| crystal | space group | case | method | net spin on all the As atoms [electrons] | net spin on all the Ga atoms [electrons] | net spin on all the Zr atoms [electrons] |
|---|---|---|---|---|---|---|
| zinc-blende gallium arsenide | F-43m | Zr-on-Ga substitution, q = 0, S = 1/2, point group approx. D2 | DD-PBE0 on HSE06 geometries | 0.17 | 0.15 | 0.68 |